First-principles data

With r2SCAN, we obtain for AgPd₂RhMg₄ (R-3m) an energy of formation of -0.54 eV/atom.